| Formula | Symmetry | System | Method | Result |
|---|---|---|---|---|
| ordered TiTa0.5Nb0.5 | Pmm2 | 1/1 superlattice | HISS | density of states within about 0.4 eV of the Fermi level 0.945 states/eV per atom |
| Mg2LaSmCu4 | P-3m1 | 2/2 superlattice | PBEsol | density of states within about 0.4 eV of the Fermi level 1.492 states/eV per atom; spin polarisation near the Fermi level 59.86 %; largest spin moment on one atom 5.508 μB |
| CaIrPtSi2 | P4/nmm | - | r2SCAN+SOC | density of states within about 0.4 eV of the Fermi level 0.351 states/eV per atom |
| NiPtAl4 | P4/mmm | 1/1 superlattice | SCAN | density of states within about 0.4 eV of the Fermi level 0.399 states/eV per atom |